Rh [Fm-3m], Mn on Rh's site next to a vacancy of Rh, in the lowest form on its migration path / DFT-PBEsol (remark: a rival form or path lies close; this method missed its lab check) / relaxation volume -5.9 Å³
gas-phase dissociative electron attachment e⁻ + Hf(CH2tBu)Cl3 → HfCl3⁻ + CH2tBu / r²SCAN-D4//ωB97X-D3(BJ) (remark: not checked against measurements) / thermochemical threshold energy at 0 K 1.96 eV
pristine (0001) facet of α-phase Al$_{2}$O$_{3}$, surface Al atom (bonded to 3 O, and to I of the adsorbate; 0.6 Å above the adsorbate-free surface's top heavy atom; one of 2 alike) beside reacted SiH2I2 (split into SiH (on O), H (on Al) and 2 × I (on Al)), surface coverage 0.73 nm⁻² / HSE06 ΔSCF on r²SCAN+rVV10 geometries (remark: its lab check passed, but had no case like this; its calibration, in a metal, may not carry over; other products may be lower) / core-level Al 2p3/2 binding energy (from the vacuum level of the adsorbate-free surface, calibrated to one measured line) 78.16 eV
LaIr$_{2}$Ge$_{2}$ [No. 129], r²SCAN geometry / LAK / product ρλ of resistivity and mean free path (constant mean free path, along a) 12.3 ×10⁻¹⁶ Ω m² / product ρλ of resistivity and mean free path (constant mean free path, along c) 47.7 ×10⁻¹⁶ Ω m² / product ρλ of resistivity and mean free path (constant mean free path, from the conductivity's mean over directions) 16.3 ×10⁻¹⁶ Ω m²
a-InGaZnO (In:Ga:Zn = 1:1:4), Zn atom (bonded to 4 O; 1.97 Å from the defect) at an O vacancy (charge 0; the missing O was bonded to 1 In, 1 Ga and 1 Zn; nearest metals In at 1.9 Å, Zn at 2.0 Å, Ga at 2.0 Å, Zn at 3.2 Å and Zn at 3.3 Å) / HSE06 on r²SCAN geometries (remark: such values missed their lab check; a learned potential made the glass; it may ionize in a larger cell) / quadrupole coupling C_Q of ⁶⁷Zn 17.2 MHz
gas-phase dissociative electron attachment e⁻ + MoCp2(OH)2 → MoCp(OH)2⁻ + Cp / B2GP-PLYP-D3(BJ)//ωB97X-D3(BJ) (remark: not checked against measurements) / thermochemical threshold energy at 0 K 1.98 eV
the gas-phase protolysis WCl5 + (CH3)2NNH2 → W(CH3N(CH3)NH)Cl4 + HCl / ωB97X-D3(BJ) / W-Cl distance (reacting bond in the first reactant) 2.30 Å / W-Cl Mayer bond order (reacting bond in the first reactant) 1.10 / Hirshfeld charge on the W in the first reactant 0.51 e / H-N distance (reacting bond in the second reactant) 1.01 Å / H-N Mayer bond order (reacting bond in the second reactant) 0.99
reaction HF + GeHF$_{2}$(SiH$_{3}$) → GeF$_{3}$(SiH$_{3}$) + H$_{2}$ in aqueous solution, 1 M in pure H2O, no dissociation, no explicit solvent waters / DLPNO-CCSD(T)/CBS//B3LYP-D4 plus ωB97M-V/SMD solvation (remark: checked against only a few measurements; the continuum hydrates HF too weakly) / Gibbs energy of reaction at 25 °C -37.4 kJ/mol